Calculated properties

RPBE//r²SCAN+rVV10 run on OH-terminated β-Ga₂O₃(010) with 5.8 terminal OH/nm² plus 5.8 bridging OH/nm², reaction O-H* + Sn(OMe)4 → O-Sn(OMe)3* + MeOH (first ligand exchange), A = 1.37 nm² per surface cell (remark: not checked against measurements) finished: reaction energy after desorption of the gaseous product, relative to the separated reactants = 0.33 eV, reaction energy from separated reactants to separated products, best site found = -0.66 eV, reaction energy ΔE, separated reactants → adsorbed products (before desorption) = -0.13 eV, energy required to desorb the gaseous product = 0.46 eV
rev-vdW-DF2 run on carbon-depositing step CCO* → CO* + C* on mixed aluminum/ruthenium-terminated RuAl(110) (remark: not checked against measurements) finished: surface reaction energy ΔE, each adsorbate in its own cell = -1.13 eV
r²SCAN+rVV10//rev-vdW-DF2 run on cyclo[CH(SiI₂)CHCHCHCH](ads) → C5H5(ads) + SiI₂(ads) over Si-terminated Mo₅Si₃ (110) (remark: not checked against measurements) finished: surface reaction energy ΔE, each adsorbate in its own cell = 0.25 eV
RPBE//rev-vdW-DF2 run on reaction WH2Cp2* + O* → WH2(Cp)* + cyclo[CH(O)CHCHCHCH]* on W(110) (remark: this method puts whole depositions too far uphill; an adsorbate's ring lies on the surface, and has nearly left its metal) finished: surface reaction energy ΔE, each adsorbate in its own cell = 0.89 eV